r2SCAN+rVV10 predicts that a loss peak (mostly the umbrella of CH3 bonded to Ru and Si) in the infrared difference spectrum (after less before, reacting groups only, field normal to the surface, 20 cm-1 line width) of the step SiMe3* → SiMe2* + Me* (earlier: SiMe3(NMe2) dissociates at its bond to NMe2) on clean Ru(0001) surface (in-plane cell area of 1.0 nm²) (remark: such values missed their lab check in r2SCAN+rVV10; the product may have lower forms) has a vibrational frequency in the harmonic approximation of 1302 cm-1.
G0W0@ωB97X-D3(BJ)//ωB97X-D3(BJ) gives gaseous GeHFCl (name: chlorofluorogermyl radical) (remark: not checked against measurements) an electron binding energy of occupied level 7, numbered downward from the highest with degenerate levels taken together of 15.3 eV, an electron binding energy of occupied level 8, numbered downward from the highest with degenerate levels taken together of 15.3 eV, an electron binding energy of occupied level 9, numbered downward from the highest with degenerate levels taken together of 15.8 eV, an electron binding energy of occupied level 10, numbered downward from the highest with degenerate levels taken together of 18.5 eV, an electron binding energy of occupied level 11, numbered downward from the highest with degenerate levels taken together of 19.1 eV and an electron binding energy of occupied level 12, numbered downward from the highest with degenerate levels taken together of 25.5 eV.